DFT results

[DFT-PBEsol] Ta4V5 in P-3m1: elastic stiffness coefficient c33 = 253.2 GPa, elastic stiffness coefficient c44 = 60.00 GPa, Hill-averaged Poisson ratio = 0.388, polycrystalline longitudinal sound velocity = 4.700 km s⁻¹, polycrystalline shear wave velocity = 2.013 km s⁻¹, elastic-constant Debye temperature TD = 274.0 K
[DFT-r2SCAN] Ca3MnBi2O9 in P-3m1: calculated density = 5.924 g/cm3, average nearest-neighbor distance ⟨dNN⟩ = 2.121 Å, a-axis length = 5.688 Å, c lattice constant = 7.375 Å, average distance from the Ca site to its 12 nearest neighbors = 2.906 Å
[DFT (LDA)] Co2Al5 in R-3m, no spin: DOS within ~0.4 eV of EF = 0.681 states/eV per atom
[DFT-r2SCAN] Os2B3 in #194 (remark: doubtful): elastic stiffness coefficient c13 = 204.5 GPa
[HSE06+D3] CSe2 in #136: average volume per atom = 35.7 Å^3/atom
[AM05] CuFe2Zr3 in #65, +2% equibiaxial strain in (001): computed energy gap = 0.00 eV
[DFT-HSE06] stishovite (SiO2) in #136: formation energy = -2.76 eV atom⁻¹ [experiment: formation enthalpy -3.0207 eV/atom (stishovite, 298 K)]
[DFT-r2SCAN] InCu6Y6Ge2 in #12, at a pressure of 15 GPa: a-axis length = 7.823 Å, length of lattice vector b = 12.92 Å, c lattice constant = 5.247 Å, calculated density = 7.427 g/cm3, average nearest-neighbor distance ⟨dNN⟩ = 2.584 Å, minimum distance from Ge to its nearest neighbors = 2.566 Å
[LAK] PdSBr in #12 (remark: doubtful): electron band mass = 0.67 m_0
[PET-OMat-S (machine-learned potential)] AuSmO3 in #221 (remark: without LO-TO splitting): highest-frequency Γ mode without LO–TO splitting = 691 cm^-1
[PET-OMat-S (machine-learned potential)] wurtzite CdO, ε_[11-20] = -1%, uniaxial: lowest ω_opt(Γ) (< 0 if imaginary) = 65.20 cm^-1
[PBEsol+SOC] Au4Ge in #125: average volume per atom = 18.0 Å^3/atom
[AM05] TaLaP2 in #166: bulk modulus B = 127 GPa
[PET-OMAD-S (machine-learned potential)] PdSi in C2/m, on the lattice of NiSi: modulus of rigidity (Hill average) = 74.01 GPa, VRH Young's modulus = 210.1 GPa, Hill-averaged Poisson ratio = 0.420, polycrystalline longitudinal sound velocity = 7.520 km s⁻¹, polycrystalline shear wave velocity = 2.799 km s⁻¹, elastic-constant Debye temperature TD = 415.2 K
[DFT-PBEsol] BiSrPO6 in #149: bulk modulus B = 105 GPa
[DFT-PBEsol] Pt4Rh3 in #71, at a pressure of 2 GPa: average volume per atom = 14.3 Å^3/atom